Simulation summary

rigid-ion Morse (force field) run on ordered Sr0.5Ca0.5Sc2O4 (space group F-43m), (110) biaxial strain, ε = +2.25% finished: lowest optical phonon at the zone centre (negative if imaginary) = 141.1 cm⁻¹